{"compound": "GaAl6ScP8", "space_group": "P3m1, trigonal", "method": "DFT-r2SCAN", "enthalpy of formation [eV/atom]": -0.7}
{"compound": "NiPtFe6", "space_group": "Fm-3m, cubic", "system": "+1.5% biaxial strain in the (110) plane", "method": "DFT-PBEsol", "calculated density [g/cm^3]": 10.32, "⟨dNN⟩ [Å]": 2.536, "shortest Ni–X distance (X in the first shell) [Å]": 2.536, "maximum first-shell Ni–neighbour separation r_max [Å]": 2.598, "strain perpendicular to the (110) plane [%]": -2.860}
{"compound": "CuAg3Co3Rh", "space_group": "P-4m2, tetragonal", "method": "DFT (LDA)", "near-Fermi-level density of states (DOS, window half-width ≈ 0.2 eV) [states/eV per atom]": 1.123, "degree of spin polarisation around EF [%]": -66.84, "largest local magnetic moment (spin contribution) [μ_B]": 1.684}
{"compound": "In2Cu2Hf2Se5S", "space_group": "Pm", "system": "-3% uniaxial strain along [100]", "method": "DFT (LDA)", "computed band-gap energy [eV]": 0.4}
{"compound": "Ga4Co2Sc", "space_group": "R-3m, rhombohedral", "system": "on the lattice of ScIr2Ga4", "method": "DFT-PBEsol", "K0 [GPa]": 78}
{"compound": "Ga2Ti5ZrO2", "space_group": "Amm2, orthorhombic", "method": "DFT-PBEsol", "Debye temperature from elastic constants [K]": 496.0}
{"compound": "In5Cu2Ag", "space_group": "Cm, monoclinic", "method": "HSE12", "remark": "doubtful: the k-mesh, or the interpolation on it, may be too coarse", "near-Fermi-level density of states (DOS, window half-width ≈ 0.2 eV) [states/eV per atom]": 0.275}
{"compound": "Hf2Mn4Al3", "space_group": "P-3m1", "method": "PBEsol+SOC", "magnetic moment [μB per atom]": 0.3}
{"compound": "Pb2Hg3CdSi2P8", "space_group": "C2, monoclinic", "method": "PET-OMAD-S (machine-learned potential)", "K0 [GPa]": 66}
{"compound": "Mg2Hg6S5Se3", "space_group": "P3m1", "system": "+2.4% biaxial strain in the (11-20) plane", "method": "DFT-r2SCAN", "atomic volume [Å³ per atom]": 27}
{"compound": "ZrMnLi2Se4", "space_group": "P2/m, monoclinic", "system": "spins ferromagnetic", "method": "DFT-r2SCAN", "near-Fermi-level density of states (DOS, window half-width ≈ 0.4 eV) [states/eV per atom]": 0.101, "degree of spin polarisation around EF [%]": 56.01, "largest local magnetic moment (spin contribution) [μ_B]": 4.409}
{"compound": "Na2K2PoSe", "space_group": "P4/nmm, tetragonal", "method": "DFT (LDA)", "average electron effective mass [m_e]": 0.18}